Simulation summary

According to DD-PBE0 on HSE06 geometries, the complex formed by substitutional Mg on the Si site and substitutional B on the C site in 4H-silicon carbide [#186] (4H polytype, charge 0, spin 1/2, on the hexagonal site of Si and the quasi-cubic site of C, about C1 symmetry, nucleus: Si with 4 C at 1.86 to 1.89 Å, 1.86 Å from the atom with the most spin, the lower in isotropic coupling's size of 2 such) (remark: this charge is never the stable one) has a spin density integrated over the atom's Voronoi cell of 0.003 electrons.
According to DFT-HSE06, the complex formed by substitutional Ti on the Hf site and substitutional Ba on the Hf site in m-hafnium oxide (charge -1, spin 1/2, about C1 symmetry, nucleus: Ti with 6 O at 1.85 to 2.18 Å, part of the defect, 2.97 Å from the atom with the most spin) (remark: this charge is never the stable one) has a spin density integrated over the atom's Voronoi cell of -0.006 electrons, a s-orbital spin population in the atom's PAW sphere of -0.001 electrons, a spin-up minus spin-down p occupation in the atom's PAW sphere of -0.001 electrons and an atomic d spin population ρd (PAW sphere) of -0.006 electrons.